Calculated properties

Compound, Symmetry, Method, Mean distance from the La site to its 7 nearest neighbours [Å]
LaSi8Zr7, "Cm, no. 8", r2SCAN, 2.925
LaN3W, "C2/m, no. 12", HSE06, 2.551